Crystal & Functional & Breaking Al-Cl bond distance at the TS [Å] & Absolute value of the transition-state imaginary frequency, frozen slab [cm⁻¹] & net Bader charge of the adsorbate at the transition state [e] & Zero-point energy contribution to the forward activation barrier [eV] \\
\hline
Al–Cl bond cleavage in Al(N(CH₃)₂)3Cl* to give Al(N(CH₃)₂)3* and Cl* on the Al-terminated (10-11) surface of Ni₂Al₃ & rev-vdW-DF2 & 2.49 & 36 & -1.28 & -0.08 \\
dissociative loss of Cl from Al(N(CH₃)₂)3Cl* to Al(N(CH₃)₂)3* + Cl* on Al/Cu-terminated η2-CuAl(001), with b < c < a & rev-vdW-DF2 & 2.46 & 50 & -1.10 & -0.07 \\